Computed values

r²SCAN molecular dynamics gives the recoil ejection of SiH2 from the surface of hydrogen-modified silicon (100) (starting surface: clean, p(2×2) asymmetric dimers, amount added: 10.2 atoms/nm²) (individual trajectory after a 6.548 eV surface-normal kick toward the vacuum on SiH$_2$ as a whole, linked to the slab by 2 Si–Si bonds, its Si located 1.27 Å below the uppermost atom, 1.18 nm² cell at 0 K) a gain in potential energy (at 8.41 fs) of 0.92 eV, a gain in potential energy (at 18.07 fs) of 2.57 eV, a gain in potential energy (at 29.02 fs) of 3.97 eV, a gain in potential energy (at 45.3 fs) of 5.22 eV, a gain in potential energy (at 73.9 fs) of 5.78 eV and a gain in potential energy (at 124.5 fs) of 5.75 eV.